Simulation summary

SevenNet-l3i5 (machine-learned potential) gives USi (Pnma) a V/N of 19.4 Å³ per atom.